MgCdTe<sub>2</sub> (#160)
functional: PBE+D4
volume: 34.2 Å^3/atom

PdNi2 (Immm)
functional: PET-OMat-S (machine-learned potential)
volume: 12.4 Å^3/atom

FeCu (#123)
functional: PW91
volume: 12.0 Å^3/atom

Ti<sub>2</sub>GeSi<sub>3</sub> (#5)
functional: MACE-MPA-0 (machine-learned potential)
volume: 14.5 Å^3/atom